Computed values

According to r²SCAN, scheelite hafnium germanate (001) has a surface energy of 1.2 J/m2.
According to r²SCAN, B2 LuIr (211) [Pm-3m] has a surface energy of 2.0 J/m2.
According to optB86b-vdW, Cu<sub>2</sub>GeI<sub>4</sub> (10-1) [P2/m] has a surface energy of 0.2 J/m2.
According to r²SCAN, the (10-10) surface of Mg2ThN2 [P-3m1] has a surface energy of 0.9 J/m2.
At the r²SCAN+rVV10 level, rock-salt lanthanum monoxide (111) shows a surface energy of 1.4 J/m2.
According to r²SCAN, LiMgRuGe (110) [F-43m] has a surface energy of 0.9 J/m2.
According to r²SCAN, RaAl<sub>2</sub>Ge<sub>2</sub> (001) [I4/mmm] (alternative slab cut) has a surface energy of 1.1 J/m2.
According to r²SCAN+rVV10, a (10-11)-oriented surface of silver tantalate (AgTaO<sub>3</sub>) [R-3c] (remark: may be polar) has a surface energy of 1.7 J/m2.
According to r²SCAN+rVV10, a (2-1-16)-oriented surface of sodium hexafluorotantalate (NaTaF<sub>6</sub>) [R-3] has a surface energy of 0.3 J/m2.
At the r²SCAN level, rock-salt rhodium monohydride (211) shows a surface energy of 1.4 J/m2.
At the GGA-PBE level, the (010) surface of ZrGeTe [Cmcm] shows a surface energy of 0.0 J/m2.
According to r²SCAN+rVV10, ThNiSi (103) [I4<sub>1</sub>md] (spin polarization neglected) has a surface energy of 1.9 J/m2.
At the GGA-PBE level, the (101) surface of LaIrP [I41md] shows a surface energy of 1.1 J/m2.
According to GGA-PBE, B2 HfRu (100) has a surface energy of 2.5 J/m2.
At the r²SCAN level, Li<sub>3</sub>Pd (311) [Fm-3m] shows a surface energy of 0.7 J/m2.
At the GGA-PBE level, Y<sub>2</sub>Hf<sub>4</sub>Mo<sub>9</sub>Re<sub>3</sub> (0001) [P-3m1] shows a surface energy of 2.0 J/m2.
At the r²SCAN level, the (001) surface of LiSc4Ru3 [P4/mmm] shows a surface energy of 0.6 J/m2.
At the GGA-PBE level, the (041) surface of ZrTe5 [Cmcm] shows a surface energy of 0.1 J/m2.
At the r²SCAN+rVV10 level, the (103) surface of Ba2As [I4/mmm] (remark: perhaps lowered by a distortion) shows a surface energy of 0.6 J/m2.
According to r²SCAN, LiCuSb (331) [F-43m] has a surface energy of 0.8 J/m2.
At the r²SCAN+rVV10 level, the (111) surface of vacancy-ordered double perovskite K2PdCl6 [Fm-3m] shows a surface energy of 0.2 J/m2.
According to r²SCAN, the (10-12) surface of BaCu2 [P6/mmm] has a surface energy of 0.8 J/m2.
At the r²SCAN level, YPtP (0001) [P-6m2] shows a surface energy of 1.7 J/m2.
At the GGA-PBE level, the (111) surface of CrB-type VB [Cmcm] shows a surface energy of 3.4 J/m2.
According to r²SCAN+rVV10, SrAgAs (0001) [P6<sub>3</sub>/mmc] has a surface energy of 1.1 J/m2.
According to r²SCAN+rVV10, LaRh<sub>2</sub>Si<sub>2</sub> (001) [I4/mmm] has a surface energy of 1.6 J/m2.
At the GGA-PBE level, the (010) surface of CsNi4H2Se2 [Cmmm] (another cut, no spin) shows a surface energy of 0.5 J/m2.
According to r²SCAN+rVV10, the (114) surface of BaCu2S2 [I4/mmm] has a surface energy of 0.8 J/m2.
At the r²SCAN+rVV10 level, B1 yttrium monophosphide (100) shows a surface energy of 1.0 J/m2.
At the GGA-PBE level, the (100) surface of BaPt [Fm-3m] shows a surface energy of 0.3 J/m2.
At the GGA-PBE level, Cs<sub>7</sub>Li<sub>2</sub>Si<sub>2</sub>O<sub>8</sub> (1-10) [P-1] shows a surface energy of 0.1 J/m2.
At the r²SCAN+rVV10 level, Lu<sub>3</sub>InSe<sub>6</sub> (131) [C2/m] shows a surface energy of 0.6 J/m2.